First-principles data

Task: estimate the DFT (LDA) result for YSH in P-6m2, #187.
Answer: E_f -1.79 eV/atom

Task: estimate the TM result for Zr3WIn2C2 in P3m1, #156.
Answer: E_f -0.59 eV/atom

Task: estimate the DFT-r2SCAN result for Al4NPSb2 in Pm, #6.
Answer: E_f -0.42 eV/atom

Q: What does SevenNet-0 (machine-learned potential) give for V7Cr in P-4m2, #115?
A: The E_f is -0.05 eV/atom.

Q: What does r2SCAN+D3(BJ) give for SrTiP2O8 in C2/m, #12?
A: The E_f is -2.98 eV/atom.

Q: What does rVV10 give for CdSn3O4 in Pmm2, #25?
A: The E_f is -1.29 eV/atom.

Task: estimate the TM result for CuAg2Al3S6 in C2.
Answer: E_f -0.71 eV/atom

Q: What does DFT-r2SCAN give for NbZrTa2Ge2 in I4mm, #107?
A: The E_f is -0.56 eV/atom.

Q: What does DFT-HSE06 give for LaTi2CoPd in I4mm, #107?
A: The E_f is -0.26 eV/atom.

Q: What does WC give for Mg2CdSe3 in Cmc21?
A: The E_f is -1.03 eV/atom.

Q: What does DFT-r2SCAN give for Mg3Hg3S4Se2 in P3m1?
A: The E_f is -0.92 eV/atom.

Task: estimate the DFT-HSE06 result for CdZn3SeS2Te in Cm.
Answer: E_f -0.74 eV/atom

Q: What does r2SCAN+D3(BJ) give for Sn2S3Se in P-3m1, #164?
A: The E_f is -0.56 eV/atom.

Task: estimate the DFT (LDA) result for Cd3STe2 in P63mc.
Answer: E_f -0.42 eV/atom

Q: What does DFT-r2SCAN give for AlSc2In in Pmmm?
A: The E_f is -0.51 eV/atom.

Task: estimate the DFT-HSE06 result for PdTeSe in P3m1, #156 (remark: doubtful: it includes the strain energy of another functional's geometry).
Answer: E_f -0.35 eV/atom